Simulation summary

r2SCAN molecular dynamics predicts that the recoil ejection of O from the surface of rearranged form of fluorinated β-Ga2O3(010), with terminal F and bridging F (12.45 eV recoil of an O lying 1.75 Å below the topmost atom (3 O-Ga bonds to the surface) at 50° to the outward normal, random open azimuth, 1.37 nm² supercell, 0 K, one trajectory) has a restoring force F acting on the recoiling O atom at 6.87 fs of 3.21 eV/Å, a restoring force F acting on the recoiling O atom at 14.79 fs of 2.66 eV/Å, a restoring force F acting on the recoiling O atom at 25.26 fs of 0.79 eV/Å, a restoring force F acting on the recoiling O atom at 36.03 fs of 1.10 eV/Å, a restoring force F acting on the recoiling O atom at 48.69 fs of 0.80 eV/Å and a restoring force F acting on the recoiling O atom at 66.17 fs of 0.32 eV/Å.